Within rSCAN, In4P3As in P-43m is found to have a calculated direct gap E$_g$,dir of 0.729 eV.
RbNaAg$_2$Se$_2$ in P$\bar{3}$m1 was studied in HSE06, where its calculated direct gap E$_g$,dir equals 0.949 eV.
Hg3Zn5S8 in P3m1 was studied in r²SCANh, where its calculated direct gap E$_g$,dir equals 1.309 eV.
Within r²SCAN0, CdHg4S5 in Imm2 is found to have a calculated direct gap E$_g$,dir of 1.442 eV.